Computed values

| crystal | symmetry | case | theory | substitution energy E$_{sub}$ [eV] |
|---|---|---|---|---|
| cubic SnGaNi | F$\bar{4}$3m | substitutional In on the Ga site, 1 in 8 | DFT-PBEsol | 0.36 |